According to r2SCAN+rVV10//rev-vdW-DF2, the reaction CCHCHCHC* → CHCHCHC* + C* on Rh(111) precovered with 4.0 N per nm² (1.01 nm² cell) (remark: the same calculation in rev-vdW-DF2 missed its lab check on clean surfaces' barriers; the slab's lower magnetic state isn't used) has an activation barrier from the adsorbed reactant of 1.71 eV and an energy of the transition state less that on the clean surface, both relative to the gas of 0.80 eV.